Calculated properties

Ba$_{2}$Pt$_{2}$BBr$_{2}$ (space group I4/mmm, tetragonal) / r2SCAN / density: 7.58 g/cc / energy above the convex hull of competing phases: 65 meV atom⁻¹ / cohesive energy per atom: 4.92 eV per atom / DOS at the Fermi level: 0.35 per eV per atom
LiNpO$_{4}$ (space group Cmmm, orthorhombic) / r2SCAN+rVV10 / density: 7.19 g/cc / energy above the convex hull of competing phases: 32 meV atom⁻¹ / cohesive energy per atom: 5.57 eV per atom